Computed values

compound; space group; system; theory; remark; result
Cr1 K1 La1 O4; No. 107; -; GGA-PBE; doubtful; "density of states within about 0.4 eV of the Fermi level 0.455 states/eV per atom; spin polarisation near the Fermi level 99.05 %"
zinc-blende Si0.5Ge0.5; -; (001) in-plane biaxial strain of +1.5%; GGA-PBE; -; "energy relative to the unstrained cell 4.339 meV/atom; mean in-plane stress, positive in tension 2.057 GPa"
Mg1 Na2 O6 Si2; No. 148; -; PBE+D4; -; calculated smallest direct gap 3.639 eV
Ge1 O4 Sr1 V1; No. 62; -; r²SCAN; -; largest spin moment on one atom 2.620 μB